Fe7Mn (Pmmm)
functional: LDA
total magnetic moment per atom: 2.08 μB/atom

GaScN2 (P-3m1)
functional: HSE06+D3
mass density: 4.920 g/cm3
mean nearest-neighbour (NN) spacing: 2.062 Å
a: 3.572 Å
c-axis lattice parameter: 8.715 Å
average Sc-site bond length (5 nearest neighbors): 2.131 Å

C2N2Te2 (P212121), at 1 GPa
functional: RS-DDH
calculated min. direct gap: 3.678 eV

Ta2B (I4/mcm), biaxially strained by +4.5% in the (001) plane
functional: HSE06
calculated band-gap energy: 0.00 eV
experiment: unstrained Ta2B (C16 (Al2Cu type), I4/mcm): band gap = 0 eV (a metal, no gap)

MnMoO4 (C2/c)
functional: HSE06
remark: not the ground state
maximum local spin moment: 4.319 μ_B

NaInS2 (I-42d)
functional: r2SCAN
average electron effective mass: 0.30 mₑ

CaLaMn4Ge4 (P4/mmm)
functional: HSE03
total magnetic moment per atom: 1.65 μB/atom

Hf4Zn2Sn5 (P2/m)
functional: PBEsol
ΔHf: -0.24 eV per atom

Ba2Ca4TiO8 (I4/mmm)
functional: PBEsol
ΔHf: -2.88 eV per atom

Nb3V5Ni (Imm2)
functional: PET-OMat-S (machine-learned potential)
K0: 175 GPa

SnSi4CGe4 (I-4m2), +2.25% shear deformation between [110] and [001]
functional: r2SCAN
electronic DOS in a window of about ±0.2 eV centered on the Fermi energy: 0.132 states/eV per atom
E(ε) − E(0): 2.137 meV atom⁻¹
shear component of the stress tensor: 1.518 GPa

W2MnPtNi2 (P4mm), biaxially strained by -1.6% in the (100) plane
functional: r2SCAN
total magnetic moment per atom: 0.00 μB/atom

3R-Lu2CCl2
functional: rev-vdW-DF2
remark: doubtful
hole conductivity effective mass (directional harmonic mean): 0.922 mₑ

TiTa2Mo (P4/mmm)
functional: PET-MAD-S 1.6 (machine-learned potential)
relative energy E_rel (reference: Fm-3m ordering): -7.362 meV atom⁻¹

Nb2WReS8 (Amm2)
functional: r2SCAN+rVV10
atomic volume: 18.4 Å³/atom

TiHfIn (P4/nmm)
functional: MACE-MPA-0 (machine-learned potential)
K0: 97 GPa

Rb2TeBr2Cl2I2 (C2/m), -4.5% axial strain in the [010] direction
functional: PBEsol
atomic volume: 35.6 Å³/atom

Pb3CdSnTe5 (R3m), R3m order with 29% unlike pairs
functional: r2SCAN
a: 4.533 Å
c-axis lattice parameter: 55.48 Å
mass density: 7.523 g/cm3
mean nearest-neighbour (NN) spacing: 3.178 Å

InGaMgO4 (R3m), biaxially strained by +1.6% in the (0001) plane
functional: optB88-vdW
atomic volume: 12.4 Å³/atom

Cu4P2O9 (Pnma)
functional: PBEsol
maximum local spin moment: 0.552 μ_B

Y2Pt3Pd3 (Pmmm)
functional: WC
remark: doubtful: it includes the strain energy of another functional's geometry
ΔHf: -0.94 eV per atom

YCuZnIn2 (I4mm)
functional: WC
electronic DOS in a window of about ±0.2 eV centered on the Fermi energy: 0.430 states/eV per atom

C2H4N2NiO4 (P21/c)
functional: r2SCAN+rVV10
remark: not the ground state
hole conductivity effective mass (directional harmonic mean): 4.706 mₑ
maximum local spin moment: 1.682 μ_B

CaAg2S2 (I41/amd)
functional: HSE06
calculated min. direct gap: 2.808 eV